Computed values

- CaNiSb2 (space group P4/nmm, No. 129), neutral antisite Sb on the Ni sublattice (SbNi), 32-atom cell: v2-sregTM electronic DOS in a window of about ±0.4 eV centered on the Fermi energy 0.499 states/eV per atom
- MgPb6S7 (space group C2/m, No. 12): MS0 (remark: doubtful: it includes the strain energy of another functional's geometry) formation energy per atom -0.63 eV/atom
- Sn7Ge2Si5 (space group Imm2, No. 44), Bi substitutional on Sn (BiSn) (site 6 of 7), 1 in 14: r²SCAN a 4.260 Å, lattice parameter b 4.286 Å, c 42.56 Å, avg. dopant–NN distance (4 neighbors) 2.813 Å, change in average atomic volume 1.137 %
- Ti2SiO6 (space group Cc, No. 9): rigid-ion Morse (force field) cell volume per atom 14.9 Å^3/atom
- Ti2IrRh9 (space group P4/mmm, No. 123), neutral Rh monovacancy (VRh) (site 4 of 4), 48-atom cell: PBEsol electronic DOS in a window of about ±0.4 eV centered on the Fermi energy 0.929 states/eV per atom
- MnSnSe4 (space group C2/m, No. 12): rVV10 cell volume per atom 24.0 Å^3/atom
- (100)-oriented SrPtAuSn2 surface (space group P4/nmm, No. 129), 9.4 Å film: HSE06 (remark: doubtful: it includes the strain energy of another functional's geometry) γ_surf 0.79 J m-2
- Cu2HgSnSTe3 (space group Cm, No. 8): HSE06 electronic DOS in a window of about ±0.4 eV centered on the Fermi energy 0.023 states/eV per atom
- (11-20)-oriented Zn5SSe3Te surface (space group R3m, No. 160), 6.0 Å film: PBEsol+D3(BJ) electron affinity χ 3.55 eV
- (110)-oriented CaBi surface (space group P4/mmm, No. 123), 5.2 Å film: HSE06 workfunction 3.87 eV
- (10-10)-oriented Ge2Si surface (space group P-3m1, No. 164), 13.7 Å film, hydrogen-capped: MS1 ionization potential (IP) 4.67 eV
- W2SeTe3, neutral W monovacancy (VW) (next to 2 Se, 4 Te and 2 W) in a sheet, 36-atom cell, from the pure elements: r²SCAN E_form 2.19 eV
- Rb2TeBr2Cl2I2 (space group C2/m): LDA formation energy per atom -1.55 eV/atom
- Ti2GaN (space group P6_3/mmc, No. 194), Pb substitutional on Ti (PbTi), 1 in 16: PBEsol substitution energy 5.27 eV
- Ta2NbAl2, (100) film, about 14 Å thick (on the ordered crystal's own axes), with In for the outermost Al: WC electronic DOS in a window of about ±0.2 eV centered on the Fermi energy 0.575 states/eV per atom
- La2YNi (space group P4mm), (110) surface, 4.9 Å film: vdW-DF workfunction 1.88 eV
- Pd2Au2Ag3 (space group C2/m, No. 12): HSE06 computed electronic band gap 0.00 eV
- δ′-niobium nitride (space group P6_3/mmc, No. 194), F substitutional on N (FN), 1 in 18: PBEsol electronic DOS in a window of about ±0.4 eV centered on the Fermi energy 0.259 states/eV per atom
- Hf4RhPd (space group Cmmm), (100) surface, 9.2 Å film: HSE06 workfunction 3.93 eV
- Ti2PdNiSi4 (space group Pm), W substituting for Ti (7-fold site), 1 in 8: r²SCAN a 4.980 Å, lattice parameter b 3.829 Å, c 5.715 Å, avg. dopant–NN distance (7 neighbors) 2.638 Å, change in average atomic volume -0.140 %
- Ca2AuBi (space group Fm-3m), (110) surface, 5.3 Å film: vdW-DF2 (remark: doubtful: the gap is so narrow that the bands may be crossed or inverted) computed direct gap E_g,dir 0.388 eV
- (10-10)-oriented gamma-manganese selenide surface, 7.2 Å film: HSE06 (remark: not the ground state) mean nearest-neighbour distance 2.494 Å, slab thickness between the outermost nuclei 5.278 Å, minimum interatomic distance 2.453 Å
- Mg4AlTaO8 (space group F-43m, No. 216), W substitutional on Ta (WTa), 1 in 4: MS-B86bl total spin magnetic moment of the cell 0.998 μ_B, largest atomic spin magnetic moment 0.732 μ_B
- (110)-oriented BaCa2Mg surface (space group P4/mmm, No. 123), 5.5 Å film: HSE06 (remark: doubtful: it includes the strain energy of another functional's geometry) γ_surf 0.40 J m-2
- strontium pyroniobate (space group C2/m, No. 12), neutral Sr monovacancy (VSr), 33-atom cell, from the pure elements: HSE06 E_form 10.68 eV
- TiNb2 (space group I4/mmm), Hf substituting for Ti, 1 in 9: PBEsol electronic DOS in a window of about ±0.4 eV centered on the Fermi energy 1.536 states/eV per atom
- Y3AlC (space group Pm-3m), Ga substituting for Al, 1 in 8: HSE06 (remark: doubtful: it includes the strain energy of another functional's geometry) substitution energy -0.32 eV
- LiAg2BiCl6 (space group R3, No. 146), neutral antisite Bi on the Ag sublattice (BiAg) (site 2 of 2), 30-atom cell, from the pure elements: mBEEF (remark: doubtful: it includes the strain energy of another functional's geometry) E_form 1.24 eV
- Cd3InGaO6 (space group R3m, No. 160): TPSS computed electronic gap between occupied and empty levels 0.160 eV
- RhPtCu2 (space group P4/mmm, No. 123), neutral Cu monovacancy (VCu), 32-atom cell, from the pure elements: HSE06 (remark: doubtful: it includes the strain energy of another functional's geometry) E_form 1.67 eV
- Ge8S3Se3Te2 (space group Cm), sheet, 2 layers: MS1 (remark: doubtful) ionization potential (IP) 4.45 eV
- (110)-oriented Ti5Co4Al surface (space group P4/mmm, No. 123), 6.1 Å film: r²SCAN (remark: doubtful) electronic DOS in a window of about ±0.2 eV centered on the Fermi energy 0.581 states/eV per atom, spin polarization around the Fermi energy 1.59 %, largest atomic spin magnetic moment 1.483 μ_B